DFT results

compound  system  method  remark  k<sub>B</sub> T² d ln k/dT for the reaction from the adsorbed state at 250 °C [eV]  base-10 logarithm of the unimolecular rate constant from the adsorbed state in s⁻¹ at 250 °C  log10(k<sub>rev</sub>/s⁻¹) at 250 °C  log10 of the reaction probability per surface collision at 250 °C
SiOCH model surface of methylated a-SiO<sub>2</sub> (2.8 Si-CH<sub>3</sub>/nm², 1.4 OH/nm²)  reaction O-H* + SiH3(NSi2H6) → O-SiH3* + disilazane, at a gas pressure of 10 Pa, in a 1.45 nm² simulation cell  transition-state theory on optB88-vdW//r2SCAN+rVV10  r2SCAN+rVV10 missed its lab check on sticking probabilities; one patch of a glass that a learned potential made; the slab may have a lower form  0.91  2.5  -1.2  -7.9
a-Si<sub>3</sub>N<sub>4</sub> with 4.3 NH<sub>2</sub>/nm² and 4.3 NH/nm²  reaction [C5H7O2]* + Ru(tmm)(CO)3 → [C5H7O2]Ru(tmm)(CO)2* + CO (Ru(tmm)(CO)3 = tricarbonyl(trimethylenemethane)ruthenium) at a full inhibitor layer of acetylacetone (enol) (bound by Hacac + NH2* → C5H7O2* + NH3; 3.4 per nm²), less one molecule per cell,, at a gas pressure of 10 Pa, in a 1.16 nm² simulation cell  transition-state theory on HSE06-D3(BJ)//r2SCAN+rVV10  not checked against measurements; an unconfirmed saddle; its edge-sharing tetrahedra may be unusually reactive; one patch of a glass that a learned potential made; the slab has a lower form; with estimated vibrations  1.83  -4.2  5.7  -17.2